First-principles data

Within CCSD(T)//ωB97X-D3(BJ), the gas-phase dissociative ionization e⁻ + SiH3CH2SiH2Me → SiH3CHSiH2CH3⁺ (rearranged) + H + 2 e⁻ (parent molecule: 1,3-disilabutane) (remark: not checked against measurements) is found to have a thermochemical onset at 0 K of 10.23 eV. Within r2SCAN ΔSCF, an O atom (neighbours Zn at 1.88 Å (which has 4 O), Zn at 1.92 Å (4 O), Zn at 1.98 Å (4 O), Zn at 2.14 Å (5 O); 3.51 Å from the defect) at an O vacancy (charge 0; the missing O was bonded to 1 In, 1 Ga and 2 Zn; nearest metals Zn at 1.7 Å, Zn at 1.7 Å, Ga at 1.7 Å, In at 2.4 Å and In at 3.4 Å) in amorphous InGaZnO4 generated with a cooling rate of 270 K/ps (remark: not checked against measurements; a learned potential made the glass; includes a lasting rearrangement of the glass) is found to have an O 1s chemical shift in binding energy, referenced to the average of all O sites in the defect-free film of -0.30 eV. Within TASK on r2SCAN+rVV10 geometries, a shorted capacitor of polar (Pca21) Hf0.5Zr0.5O2 (111) between Ru(0001) electrodes (6 cation planes thick, ordered alloy, hcp Ru strained to fit the film, abrupt single-domain model, polarization counted from cubic fluorite, with Ta in place of all the outermost cations and 1/2 O added for each outermost cation at its top interface, polarized away from the top interface) (remark: the same calculation in HSE06 missed its lab check) is found to have an E_C − E_F at the interface that the polarisation points away from of 1.47 eV, an n-type SBH (polarization into the interface) of 2.44 eV, a p-type Schottky barrier with polarisation pointing away from the interface of 3.86 eV and a hole SBH at the interface on the head side of the polarization vector of 2.89 eV. Al(Me-amd)(CH3)2 adsorbed on Rh(111) (Me-amd: N,N'-dimethylacetamidinate) was studied in rev-vdW-DF2 (remark: this method missed its lab check on binding energies; some starts fell apart, so it may be short-lived), where its ΔG of adsorption at 200 °C and a pressure of 10 Pa, harmonic adsorbate model equals -0.79 eV, its ΔG of adsorption at 300 °C and a pressure of 10 Pa, harmonic adsorbate model equals -0.44 eV and its ΔG of adsorption at 400 °C and a pressure of 10 Pa, harmonic adsorbate model equals -0.09 eV. Si-H oxidation in Si(GeH3)3-H (SiGe model cluster) by CH3COOOH(aq) (microsolvated by 3 additional waters, 1 mol/L etchant, concerted oxidation) was studied in ωB97M-V/C-PCM//B3LYP-D4 (remark: this method missed its lab check; probably too high, as this functional overestimates saddles with a long O-O bond), where its Gibbs energy of the transition state relative to the separated reactants (Si-O forms, H-O forms, Si-H breaks, O-O breaks and H transfer, 25 °C) equals 157.2 kJ/mol. A Ga atom (bonded to 5 O; 1.90 Å from the defect) at an O vacancy (charge +2; the missing O was bonded to 2 Ga and 1 Zn; nearest metals Ga at 1.9 Å, Ga at 2.0 Å, Zn at 2.2 Å, Zn at 3.1 Å and Ga at 3.2 Å) in a-GaZnO (Ga:Zn = 1:1) was studied in HSE06 on r2SCAN geometries (remark: such values missed their lab check; a learned potential made the glass), where its quadrupole interaction constant C_Q of the ⁷¹Ga nucleus equals 5.7 MHz. Within RPBE + harmonic transition-state theory on rescaled rev-vdW-DF2 geometries and vibrations, C migration (inward) at PtSi(011) (Si termination) (axes b < a < c, 1.3 C atoms/nm², from its most stable site up to 2.37 Å deep to that 2.37 to 4.73 Å deep) (remark: not checked against measurements; a host atom moved far off its site) is found to have a log10 k (k in s⁻¹) at 200 °C of 3.8, a log10 k (k in s⁻¹) at 300 °C of 5.4 and a log10 k (k in s⁻¹) at 400 °C of 6.6. the gas-phase reaction Al(C2H5)2(acac) → AlH(C2H5)(acac) + C2H4 (acac: acetylacetonate) was studied in r2SCAN+rVV10//PBE0-D3(BJ) (remark: not checked against measurements), where its heat of reaction, ΔH, at 298 K equals 129.0 kJ mol⁻¹. gaseous MoO2Cl⁻ (triplet, anion of: chlorodioxomolybdenum) was studied in ωB97X-D3(BJ) (remark: a ground state's spin is unsure), where its r(Mo-O) (center to ligand) equals 1.722 angstrom, its Mo–Cl separation equals 2.392 angstrom, its Cl–Mo–O interatomic angle equals 118 ° and its O–Mo–O valence angle equals 124 °. Within transition-state theory on ωB97M-V//r2SCAN+rVV10, the reaction O-H* + Si3H8 → O-SiH2(SiH3)* + SiH4 on non-crystalline Al2O3 with 7.2 surface OH groups per square nanometer (1.11 nm² surface unit cell, gas-phase pressure of 10 Pa) (remark: r2SCAN+rVV10 missed its lab check on sticking probabilities; a higher saddle may lie on the way; includes a surface proton's move; one patch of a glass that a learned potential made; other bonds change too; the slab has a lower form; with estimated vibrations) is found to have a log10 of the rate constant from the adsorbed state in s⁻¹ at 250 °C of 1.1. Within r2SCAN+rVV10, N2H4 adsorbed on monolayer MoS2 (freestanding) (molecular adsorption, coverage 0.72 nm⁻²) is found to have a slab deformation energy of 0.00 eV, a ΔE_def of the adsorbate of 0.00 eV, an interaction energy between the deformed adsorbate and the deformed surface of -0.28 eV, a nonlocal dispersion contribution to the adsorption energy of -0.16 eV, a change in zero-point energy upon adsorption of 0.02 eV and a highest harmonic vibrational frequency of the adsorbate of 3547 cm^-1. the scission of the Si-N bond of Si(NH2)3-NH2 (a Si3N4 model cluster) by HF2⁻ in aqueous solution (3 extra explicit H2O, [etchant] = 1 M, associative pathway) was studied in ωB97M-V/C-PCM//B3LYP-D4 (remark: this method missed its lab check; ωB97M-V's Si-N barriers are far below those from measured etch rates), where its free energy of activation ΔG_act (25 °C, max. rise from reactants or any prior minimum) equals 51.1 kJ mol⁻¹ and its log10 of the per-bond transition state theory rate in s⁻¹ at 25 °C in 1 M etchant equals 3.8. HF adsorbed on amorphous HfO2 with 6.7 F per nm² (molecular adsorption, coverage 0.84 nm⁻²) was studied in r2SCAN+rVV10 (remark: not checked against measurements; one small patch, and a learned potential made the glass; the surface is metastable, as it has a lower form; at best metastable, as a reacted form is lower in r2SCAN+rVV10; a bond of the surface opens), where its adsorption energy, defined as E(adsorbate/surface) − E(surface) − E(free adsorbate) equals -1.16 eV. Within detailed balance with unit sticking on optB88-vdW//rev-vdW-DF2, Si-terminated hexagonal MoSi2(10-11) with adsorbed CH4 (remark: the same calculation in rev-vdW-DF2 missed its lab check on binding energies) is found to have a log10 of the desorption rate constant in s⁻¹ at 200 °C of 10.8, a log10 of the desorption rate constant in s⁻¹ at 300 °C of 11.0 and a log10 of the desorption rate constant in s⁻¹ at 400 °C of 11.1. acetylacetone (enol) adsorbed on amorphous SiO2 with 4.1 Si-CH3 per nm² (molecular adsorption, coverage 0.69 nm⁻²) was studied in ωB97M-V//r2SCAN+rVV10 (remark: not checked against measurements; one small patch, and a learned potential made the glass; at best metastable, as a reacted form is lower in r2SCAN+rVV10), where its adsorption energy, defined as E(adsorbate/surface) − E(surface) − E(free adsorbate) equals -0.79 eV. the decomposition of surface-bound CH2CCH2 to surface-bound CH2CCH and hydrogen adatom on Ir(211) was studied in harmonic transition-state theory on optB88-vdW//rev-vdW-DF2 (remark: the same calculation in rev-vdW-DF2 missed its lab check on barriers), where its log10(k_1/s⁻¹), forward step, T = 200 °C equals 6.4, its log10(k_1/s⁻¹), forward step, T = 300 °C equals 7.5, its log10(k_1/s⁻¹), forward step, T = 400 °C equals 8.3, its log10 of the reverse rate constant in s⁻¹ at 300 °C, per site at unit coverages equals 3.8 and its log10 of the reaction probability per gas-surface collision at 300 °C equals 0.0. Within DD-PBE0, interstitial O in amorphous Ga-Zn oxide (Ga:Zn = 1:5) (at a site where it rests at charge 0 as a peroxide ion, with O bonded to Zn at 2.03 Å, Zn at 2.04 Å, Zn at 2.06 Å, and O bonded to Zn at 1.93 Å, Zn at 2.10 Å) (remark: a learned potential made the glass; not checked against measurements, and a related check on crystals missed; one site in one model) is found to have a transition level (0/−2) below E_c of 1.38 eV and a transition level (0/−2) above E_v of 2.27 eV. Within scalar-relativistic PBE0, an isolated pair of neutral Si and Ar atoms (lowest electronic state found, head-on collision, by centre-of-mass energy) (remark: not checked against measurements) is found to have a turning-point distance for a collision energy of 1000 eV of 0.4271 angstrom and a turning-point distance for a collision energy of 3000 eV of 0.2619 angstrom. Within DFT-PBEsol, Rh ad-cluster of 5 atoms on W(110) (most stable structure located, not reacted with the substrate) (remark: the same calculation in r2SCAN+rVV10 missed its lab check) is found to have a binding energy per atom relative to isolated adatoms (positive = bound) of 0.20 eV, an E_(N−1) + E_1 − E_N (adsorbed clusters and isolated adatom) of 0.31 eV, an E/atom above the bulk metal of -0.61 eV, an energy released per atom on forming the adsorbed cluster from free gas-phase atoms (positive if exothermic) of 7.28 eV and a splitting energy into 3-atom + 2-atom adsorbed clusters of 0.55 eV. Within DFT-PBEsol, Sc-substituted Pbca HfO2 (antipolar orthorhombic), Sc/(all cations) = 12.5%, compensating O vacancy site fraction = 3.12% (fully relaxed, single Hf28Sc4O62 SQS) (remark: not checked against measurements) is found to have a shortest lattice parameter of the pseudocubic cell of 5.000 angstrom, a median of the three pseudocubic lattice parameters of 5.062 angstrom and a longest cell edge in the pseudocubic setting of 5.204 angstrom. A C dopant on a Si site (C_{Si}) in beta-silicon nitride (charge -1, spin 1/2, about C1 symmetry, nucleus: Si with 4 N at 1.72 to 1.74 Å, 2.52 Å from the atom with the most spin) was studied in hybrid DFT (HSE06) (remark: this charge is never the stable one; the isotropic part lacks core polarization), where its smallest-magnitude principal value of the ²⁹Si hyperfine tensor equals -59.0 MHz, its median-magnitude eigenvalue of A(²⁹Si) equals -59.3 MHz and its silicon-29 hyperfine interaction along the principal axis of strongest coupling equals -69.6 MHz. Within LC-ωPBE-D3(BJ)/SMD//B3LYP-D4, the aqueous cleavage of the Ge-Ge bond of GeH3-GeH3 (a cluster model of germanium) by water (+3 explicit H2O, pure H2O, direct, no adduct) (remark: this method missed its lab check) is found to have a G(reactant complex) − G(separated reactants) at 25 °C of 20.6 kJ mol⁻¹, an intermediate free energy referenced to the free reactants (bond broken, entering group bonded to the centre, 25 °C) of 156.5 kJ mol⁻¹, a ΔG of TS2 vs. separated reactants (H transfer, 25 °C) of 158.2 kJ mol⁻¹ and a G_rel of the product complex (25 °C, reference: infinitely separated reactants) of 33.8 kJ mol⁻¹. Within harmonic transition-state theory on rev-vdW-DF2, RuH(PF3)2(ads) → RuH(PF3)(ads) + PF3(ads) on RuAl(100) with Al termination (remark: this method missed its lab check on barriers; an adsorbate has partly split; only an estimate, as no saddle converged) is found to have a log10 of the reverse rate constant in s⁻¹ at 300 °C, per site at unit coverages of -2.0. Within PBEsol at r2SCAN's lattice, the Li–H complex (Li_{Ga}–H_{i}) in beta-gallium(III) oxide (charge +1, at a 4-fold site of Ga, Cs symmetry, local vibrational mode: the 2nd highest of 2 found about its light atoms, a bend or wag of H across its bond to O) (remark: further local modes may be missing) is found to have a harmonic vibrational wavenumber of 846 cm^-1.